DFT results

Calculations on the etch reaction HfF4(s) + 3 CH3OH(g) → HfF(OCH3)3(g) + 3 HF(g) of HfF4 in its bulk form (C2/c) with rev-vdW-DF2//r2SCAN+rVV10 (remark: only r2SCAN+rVV10 has a lab check's verdict) yield an energy of the overall reaction per atom removed of 3.21 eV.
Calculations on a Zn atom (bonded to 4 O; 3.86 Å from the defect) at an O vacancy holding one H (charge +1; as H on metal; the missing O was bonded to 2 Ga and 2 Zn; nearest metals Zn at 1.6 Å, Zn at 2.2 Å, Ga at 2.3 Å, Ga at 2.6 Å and Ga at 3.5 Å) in amorphous InGaZnO4 (cooled at 3 K/ps) with DFT (r2SCAN) (remark: not checked against measurements; a learned potential made the glass; without the cell's charged background, about 0.2 eV higher per unit of positive charge; with the core hole its sign may differ) yield a Zn 1s BE shift (initial state only) vs. mean Zn BE of the defect-free film of 0.04 eV and a Zn 1s binding energy shift in the initial-state approximation, relative to the same atom without the defect of -0.20 eV.